Simulation summary

face-centered cubic Cu(100) with randomly deposited, annealed O at an areal density of 7.8 atoms/nm² (mean of 2 samples, 102 Å² surface cell) was studied in PBEsol + Boltzmann transport (remark: the same calculation in r2SCAN missed its lab check), where its 1 - p (0 for a specular surface) equals 0.766 and its Δρ·d per surface, thick-film limit equals 8.78 μΩ cm nm.